DFT results

(110) Ag2Cu3F8 surface (No. 12), d_slab = 15.3 Å by PBEsol → net magnetic moment 0.2 μB per atom
(100) Cu2NiO3 surface (No. 59), d_slab = 3.9 Å by HSE06 (remark: not the ground state) → net magnetic moment 0.7 μB per atom
Fe2Ge, thin film exposing the (10-10) face, ~11 Å thick, outermost Fe replaced by Pt by HSE12s → net magnetic moment 1.6 μB per atom
Co2Te2ClBr (No. 25), 2D sheet, 2L by HISS → net magnetic moment 0.1 μB per atom
Hf3Ir3Co3Al2In (No. 44) by HISS → net magnetic moment 0.2 μB per atom
(010) Pt6Ni5Si surface (No. 65), d_slab = 17.3 Å by LDA → net magnetic moment 0.3 μB per atom
(110) Pt5Ni4Cu surface (No. 123), d_slab = 3.8 Å by PBEsol → net magnetic moment 0.5 μB per atom
RhNi2Pt2 (No. 12) by MVS → net magnetic moment 0.8 μB per atom
Cr2FeAl (No. 216) by r2SCAN (remark: doubtful) → net magnetic moment 0.2 μB per atom
(100) La2FeAlO6 surface (No. 87), d_slab = 5.4 Å by HSE06 (remark: not the ground state) → net magnetic moment 0.5 μB per atom
VSnSe4 (No. 12), 2D sheet, 2L by r²SCAN+D3(BJ) → net magnetic moment 0.2 μB per atom
(100) Co2Pd2Ni5 surface (No. 12), d_slab = 10.2 Å by PBEsol → net magnetic moment 0.9 μB per atom